Within r2SCAN-D4/SMD//B3LYP-D4 with no outer waters, the aqueous conversion of [Cd(C2HO4)(H2O)5]⁺ (octahedral, singlet, ligand bound by 1 carboxyl O, protonated at carboxyl O) to [Cd(C2HO4)(H2O)6]⁺ (pentagonal bipyramidal, singlet, ligand bound by 1 carboxyl O, protonated at carboxyl O) (balanced by liquid water; ligand, in any protonation state: oxalate) (remark: not checked against measurements) is found to have a ΔG° at 25 °C of 5.9 kJ mol⁻¹.
Within r2SCAN+rVV10, the band of the C-C stretch of CH bonded to two C and Ru (mixed with the bend of CH bonded to two C and Ru; the higher in wavenumber of 2 such; 2 modes per cell) at the reacting site after the step RuCp2 → Ru(C5H5)* + C5H5* on pristine Ta(110) slab (computational cell 1.2 nm² in area) (remark: not checked against measurements; the product may have lower forms) is found to have an IR intensity per cell with the field normal to the surface of 0.8 km/mol.
An O atom (bonded to 4 Ga; 2.90 Å from the defect) at an O vacancy (charge 0; the missing O was bonded to 3 Ga; nearest metals Ga at 1.5 Å, Ga at 1.6 Å, Ga at 2.8 Å, Ga at 3.1 Å and Ga at 3.7 Å) in amorphous Ga-Zn-O with Ga:Zn = 5:1 was studied in r2SCAN (remark: not checked against measurements; a learned potential made the glass; with the core hole its sign may differ), where its O 1s XPS binding energy shift (initial-state approximation) referenced to the mean of all O sites in the defect-free film equals 0.62 eV and its initial-state O 1s core-level shift (CLS) from the same atom's binding energy in the pristine structure equals -0.22 eV.
Within transition-state theory on r2SCAN+rVV10, a single W adatom on 1.5% biaxially tensile-strained Ti(0001) (remark: not checked against measurements; functionals disagree on its spin; the prefactor is assumed, and may be tenfold off; only a scale, as the barrier is under 3 kT) is found to have a surface-diffusion hop rate per path, lowest-barrier direction, 250 °C of 7.6e+11 s⁻¹ and a surface-diffusion hop rate per path, lowest-barrier direction, 400 °C of 1.8e+12 s⁻¹.
Within r2SCAN, an O interstitial paired with an O interstitial (O_i–O_i) in InGaZnO4 in P2/m, #10 (ordered-cation model, N↑ − N↓ equivalent to 1 μB at q = -1 and 0 μB at q = -2) (remark: one charge is never the lowest (negative U); the pair isn't bound at some charges; such energies were too low in their lab check) is found to have an optical ionization energy (vertical) for electron detrapping from charge -2 of 1.30 eV and a vertical emission energy for radiative hole capture at charge state -2 of 0.49 eV.
An O atom (neighbours Zn at 1.97 Å (which has 4 O), Zn at 1.97 Å (4 O), Zn at 1.98 Å (4 O), Zn at 2.25 Å (4 O); 2.31 Å from the defect) at an O vacancy (charge 0; the missing O was bonded to 4 Zn; nearest metals Zn at 1.7 Å, Zn at 1.8 Å, Zn at 2.0 Å, Zn at 3.1 Å and Zn at 3.3 Å) in amorphous Ga-Zn oxide (Ga:Zn = 1:2) was studied in r2SCAN ΔSCF (remark: not checked against measurements; a learned potential made the glass), where its O 1s XPS binding energy shift vs. the mean over O atoms in the defect-free film equals -0.73 eV.
the reaction of H3PO4 with AlCl2(H2O)–OAl(OH)2(H2O) (model compound for Al2O3) that cleaves the Al–O linkage in aqueous solution (microsolvated by 3 extra waters, 1 mol/L etchant, metal binds the entering ligand first) was studied in ωB97M-V/C-PCM//B3LYP-D4 (remark: this method missed its lab check; includes the metal's uptake of water; the metal may hold too few waters; forms with a further bridge, which can be much lower, were left out), where its free energy of the pre-reaction complex with respect to the isolated reactants at 25 °C equals -56.9 kJ mol⁻¹, its ΔG of TS1 for Al-O bond formation at 25 °C with respect to the separate reactants equals -31.4 kJ mol⁻¹, its ΔG(INT) relative to isolated reactants (bond unbroken, new metal-bound group other than H₂O, T = 25 °C) equals -71.3 kJ mol⁻¹, its Gibbs free energy of TS2 (Al–O bond cleavage) relative to the separated reactants at 25 °C equals -24.0 kJ mol⁻¹ and its relative free energy of the product complex (PC) at 25 °C, with the sum of the isolated reactants set to zero equals -50.8 kJ mol⁻¹.
an O vacancy with added 2 F near the interface of SiO2 on Si0.75Ge0.25(110) strained to Si (0.3 Å into the amorphous SiO2 from interface 1) was studied in HISS (remark: one site in one model; not checked against measurements), where its Eb relative to 2 free F atoms (positive if bound), at fixed charge q = 0 equals 9.89 eV, its binding energy vs. 2 free F atoms (bound if > 0), Fermi energy at the valence-band maximum of Si0.75Ge0.25 equals 9.89 eV, its E_bind (positive = bound) referenced to 2 F atoms in vacuum, EF = (E_VBM + E_CBM)/2 of Si0.75Ge0.25 equals 9.89 eV and its binding energy relative to 2 atomic F (positive if bound), EF = E_VBM + Eg of Si0.75Ge0.25 equals 9.89 eV.
As on O's site in monoclinic ZrO2 in P21/c (on the O site with 4 Zr neighbours at a mean 2.21 Å, net spin 1 μB at charge +4 and 0 μB at charge +3) was studied in HISS (remark: it has rearranged away from the named sites; one charge is never the lowest (negative U); such values missed their lab check), where its emission bandwidth at 0 K for electron capture by a center of charge +4 equals 0.52 eV.
Within optB88-vdW//rev-vdW-DF2, the reaction Al(CH3)2Cl* → Al(CH3)2* + Cl* on Al-terminated RuAl(100) precovered with 2.5 acac per nm² (1.61 nm² cell, acac: acetylacetonate) (remark: the same calculation in rev-vdW-DF2 missed its lab check on clean surfaces' barriers; the saddle has no imaginary mode on a rigid slab; any barrier to entering the layer is left out) is found to have a transition-state energy relative to the gas-phase reactant of -0.90 eV.
the Ga_Al defect near the Al2O3-on-GaN(0001) interface (N-face (000-1) GaN/a-Al2O3 interface 2, site 0.9 Å into the Al2O3, bonded to 1 N + 3 O) was studied in TASK (remark: one site in one model; shallow levels aren't counted), where its lowest-energy charge state over the entire GaN bandgap equals 0.00 e.
Within LAK on r2SCAN geometries, a Zn atom (bonded to 4 O; 2.52 Å from the defect) at an O vacancy holding two H (charge +2; as one H on metal and a hydroxyl; the missing O was bonded to 2 Ga and 2 Zn; nearest metals Zn at 1.5 Å, Ga at 1.9 Å, Zn at 2.2 Å, Ga at 2.3 Å and Ga at 3.3 Å) in In-Ga-Zn oxide (amorphous, 1:3:2 metal atomic ratio) (remark: such values missed their lab check; a learned potential made the glass) is found to have a ⁶⁷Zn quadrupole coupling constant (C_Q) of 15.3 MHz.
Mg at the Si position (MgSi) in 4H-SiC (4H polytype, charge -1, spin 1/2, on the quasi-cubic site of Si, about Cs symmetry, nucleus: C with 4 Si at 1.87 to 1.90 Å, 6.4 Å from the atom with the most spin, mean of 2 alike) was studied in r2SCAN on HSE06 geometries (remark: in a test radical the isotropic part was over 25% off the all-electron value), where its A_iso(¹³C) equals 4.47 MHz and its dipolar ¹³C hyperfine coupling constant T (A∥ = a_iso + 2T) equals 3.03 MHz.
Within B3LYP-D4/C-PCM, the second intermediate in Ge–O bond cleavage of Ge(OGeH3)2(OH)-OGeH3 (GeO2 cluster model) by HF in water (3 further explicit waters, etchant at 1 mol/L, associative path; at this point: adduct) is found to have a distance between the central Ge and the leaving O of 1.774 Å, a Ge–F bond distance (new bond) of 1.868 Å and an angle between the newly formed bond and the leaving-group bond of 93 degrees.
the gas-phase dissociative electron attachment e⁻ + ScCl2(OSiMe3) → ScCl(OSiMe3) + Cl⁻ was studied in r2SCAN-D4//ωB97X-D3(BJ) (remark: not checked against measurements), where its thermochemical threshold at 0 K equals 1.73 eV.
Within LAK on r2SCAN geometries, an In atom (bonded to 6 O; 3.96 Å from the defect) at interstitial H (charge -1; as H on metal; nearest metals Ga at 1.7 Å, In at 1.9 Å, Ga at 3.0 Å, Ga at 3.3 Å and In at 3.3 Å) in amorphous In-Ga oxide (In:Ga = 1:2) (remark: such values missed their lab check, which had only other elements; a learned potential made the glass; usually not the lowest form at this charge) is found to have a ¹¹⁵In quadrupolar coupling constant C_Q of -182 MHz.
Zn on Al's site next to a vacancy of Al in wurtzite AlN in P63mc (charge 0, spin 1, about Cs symmetry, nucleus: Al with 4 N at 1.87 to 1.88 Å, 3.82 Å from the atom with the most spin, mean of 2 alike) was studied in DD-PBE0 on HSE06 geometries (remark: the ground state is unsure; may be spin-contaminated), where its quadrupole coupling constant CQ(²⁷Al) equals 3.27 MHz and its spin-up minus spin-down electron count in the atom's Voronoi cell equals 0.001 electrons.
An In atom (neighbours O at 2.07, 2.08, 2.08, 2.17 and 2.17 Å; nearest metal Ga at 3.08 Å) in amorphous In-Ga-O with In:Ga = 1:1 (pristine, quenched model 6) was studied in r2SCAN (remark: not checked against measurements; a learned potential made the glass), where its In 1s XPS binding energy shift (initial-state approximation) referenced to the mean of all In sites in the defect-free film equals 0.09 eV.
Cu at the Al position (CuAl) in InAl3As4 in P-43m, #215 (atomically ordered alloy) was studied in r2SCAN (remark: this charge state isn't settled), where its Cu–As nearest-neighbour bond length for charge 0 equals 2.40 Å and its Cu displacement from the ideal lattice site, charge state 0 equals 0.03 Å.
Cl_O-doped rutile-type GeO2 (P42/mnm) at 3.12% O-site occupancy (2.2×10^21 cm^-3) (non-SOC calculation, ordered array of neutral impurities, host at its undoped r2SCAN lattice constants) was studied in TASK on r2SCAN geometries (remark: not checked against measurements), where its Fermi level position above the CBM equals 1.395 eV.
Within PBE0-D3(BJ)/SMD//B3LYP-D4, the reaction of HF with Al(OH)F(H2O)–NHAl(OH)2(H2O) (model compound for AlN) that cleaves the Al–N linkage in aqueous solution (microsolvated by 3 extra waters, 1 mol/L etchant, metal binds the entering ligand first) (remark: this method missed its lab check; the change with temperature is unreliable; the metal has fewer neighbors than in many solids, so may react far more easily than its film; the metal may hold too few waters; ωB97M-V's barriers on metals are below measured ones; forms with a further bridge, which can be much lower, were left out) is found to have a log10 of the reaction rate per bond in 1/s from the Eyring equation at 80 °C with 1 M etchant of 4.8.
an oxygen vacancy near the a-SiO2/β-Ga2O3(010) interface (4.3 Å deep in the a-SiO2 layer measured from interface 1, bonded to 2 Si) was studied in r2SCAN (remark: one site in one model; shallow levels aren't counted; a nearby site is lower; a lower state of another sort isn't counted), where its ground-state charge q at the p-type limit (EF = VBM) of β-Ga2O3 equals 2 e and its stable defect charge with Fermi energy at the conduction band bottom of β-Ga2O3 equals 0.00 e.
Within rev-vdW-DF2, the reaction CC(O)CCO* → CC(C)O* + CO* on Ir(100) is found to have a carbon–carbon distance in the transition structure (bond being broken) of 1.90 Å, a ν‡ (magnitude of the imaginary frequency, fixed slab) of 521 cm⁻¹, a transition-state net Bader charge of the adsorbate of -0.77 e and a zero-point energy contribution to the forward activation barrier of -0.05 eV.
The reaction Ga(CH3CN)* + 3 F* → Ga vacancy + GaF3(CH3CN)(g) at a top Ga atom (originally bonded to 5 F) on five-coordinate site of GaF3(01-12) (periodic surface cell, 2.01 nm² in area) was studied in ωB97M-V//r2SCAN+rVV10 (remark: not checked against measurements), where its etch product desorption energy equals 5.18 eV.